Computed values

When cubic Mo$_{6}$IrGe(211) [No. 200] is calculated with DFT-r2SCAN, the surface formation energy is 2.8 J m⁻².

When Cu2MgO4 [Pca21] is calculated with DFT-r2SCAN, the mean atomic volume is 10 Å³/atom.

We ran DFT-r2SCAN on tetragonal MgRuSn$_{4}$ [No. 140] and found that its E$_{f}$ is -0.2 eV atom⁻¹.

When trigonal Y$_{2}$NH$_{2}$ [No. 164] is calculated with r²SCAN+D4, the K$_{0}$ is 121 GPa.

We ran r²SCAN+rVV10 on Sn2SbTe2 [R3m] and found that its mass per unit volume is 6.40 g/cm³, its energy relative to competing phases is 14 meV per atom and its cohesive energy per atom is 3.16 eV atom⁻¹.

We ran DFT-r2SCAN on hexagonal MgTi$_{4}$GeN$_{4}$(10$\bar{1}$8) [No. 194] and found that its surface formation energy is 2.1 J m⁻².

We ran r²SCAN+U on triclinic TiWO$_{5}$ [No. 2] and found that its electronic contribution to the dielectric constant is 5.92, its minimum optical phonon frequency at q = 0 is 89 1/cm, its highest zone-centre phonon wavenumber with the longitudinal-optical (LO) correction is 994 1/cm, its lowest IR-active phonon frequency is 196 1/cm and its static birefringence is 3.04.

We ran PBE0 on orthorhombic CsTaO$_{3}$ (cesium tantalate) [No. 57] and found that its magnetic moment is 0.0 μB/atom.

We ran DFT-r2SCAN on orthorhombic Cu$_{2}$O$_{3}$ (copper(III) oxide) [No. 43] and found that its mean atomic volume is 10 Å³/atom.

We ran DFT-r2SCAN on trigonal BeB$_{38}$As$_{38}$Te(01$\bar{1}$1) [No. 143] (remark: may be polar) and found that its surface formation energy is 1.7 J m⁻².

We ran DFT-r2SCAN on DyMnNi4 [F-43m] and found that its E$_{f}$ is -0.3 eV atom⁻¹.

When hexagonal LiNbIr$_{6}$ [No. 187] is calculated with DFT-r2SCAN, the magnetic moment is 0.0 μB/atom.

When trigonal Pr$_{2}$O$_{2}$S (praseodymium oxysulfide) [No. 164] is calculated with r²SCAN+rVV10, the K$_{0}$ is 115 GPa.

When trigonal Rh$_{2}$WO$_{6}$ [No. 162] is calculated with DFT-r2SCAN, the E$_{f}$ is -1.5 eV atom⁻¹.

We ran r²SCAN+U on AlCrV2O8 [P-1] and found that its calculated direct band gap is 1.80 eV.

We ran r²SCAN+DMFT at 600 K with no U on the anions on tetragonal LaTiN$_{2}$ [No. 129] (double counting: following, bands: r2scan, kelvin: 600, wavelength: 5000) and found that its PM-phase bandgap E$_{g}$ in the DMFT calculation of optical spectra is 0.0 eV, its DMFT reflectance at 5000 nm is 94 %, its DMFT solar absorptance of a flat surface is 56 % and its daylight transmittance of a 10 nm film of the metal from dynamical mean-field theory is 50 %.